{"compound": "Ni2VTe3", "space_group": "No. 194", "method": "DFT (r2SCAN)", "bulk modulus [GPa]": 61}
{"compound": "La5Pt4", "space_group": "C2/m", "system": "(31-2) surface", "method": "DFT (r2SCAN)", "surface energy [J/m²]": 0.70}